DFT results

| Crystal | Symmetry | System | Functional | Remark | Result |
|---|---|---|---|---|---|
| Ti$_{3}$MoC$_{4}$ | C2/m | - | DFT (r2SCAN) | - | cell length a 10.16 Å; unit-cell parameter b 3.058 Å; c 5.294 Å; D$_{calc}$ 5.897 g/cm^3; average nearest-neighbor distance 2.148 Å; lattice angle β of the conventional cell 100.2 degrees |
| K2AgVSe4 | Fddd | (100) surface, 4.4 Å film | DFT (r2SCAN) | - | average nearest-neighbor distance 2.629 Å; film thickness t from the outermost nuclear positions 4.584 Å; shortest interatomic distance 2.291 Å |
| BaPtZnIn | R3m | - | DFT (PBEsol) | - | θ$_{D}$ from the mean sound velocity 167.9 K |
| FrAt | Pm-3m | substitutional I on the At site (I$_{At}$), 1-in-16 replacement | hybrid DFT (HSE06) | - | calculated maximum bandgap in the neighbourhood of the Fermi energy 3.456 eV; calculated HOMO-LUMO gap 3.456 eV |
| Ti$_{4}$GaC$_{2}$S | P-6m2 | - | DFT (LDA) | doubtful: it includes the strain energy of another functional's geometry | E$_{form}$ -1.18 eV/atom |
| (010) Cs$_{2}$CaClI$_{3}$ surface | Immm | 9.1 Å thick film | hybrid DFT (HSE06) | - | average nearest-neighbor distance 3.230 Å; film thickness t from the outermost nuclear positions 6.631 Å; shortest interatomic distance 2.706 Å |
| (101) Fe$_{2}$PtPdNi$_{2}$ surface | P4/mmm | 10.2 Å thick film | HISS | doubtful: it includes the strain energy of another functional's geometry | E$_{surf}$ 1.67 J m-2 |
| AuGa | - | (10-10) surface slab, thickness of about 10 Å, with substitution of the outermost Ga by Pb | HSEsol+SOC | doubtful | density of states N(E) averaged over approximately E$_{F}$ ± 0.2 eV 0.313 states/eV per atom |
| Mo2CoAl9 | P1 | neutral Al-on-Mo antisite (next to 9 Al and 3 Co), 36-atom cell, from the pure elements | PET-OMat-S (machine-learned potential) | - | defect formation enthalpy ΔH$_{f}$ -0.11 eV |
| In$_{2}$CuCl$_{2}$Br$_{2}$ | I4/mmm | - | PBEsol+DMFT | - | largest lasting magnetic moment of any d shell in the paramagnetic regime 0.003 Bohr magnetons; largest instantaneous d-shell magnetic moment 0.155 Bohr magnetons; mass enhancement m*/m 1.000 |
| (100) BaMn$_{2}$PAs surface | I4mm | 7.6 Å thick film | hybrid DFT (HSE06) | - | calculated E$_{g}$ 0.00 eV |
| TiBr$_{2}$I | Amm2 | - | optB88-vdW | - | calculated HOMO-LUMO gap 0.212 eV |